PBEsol run on Rb2BaZn2S4 [P1] finished: V/N = 28 A^3/atom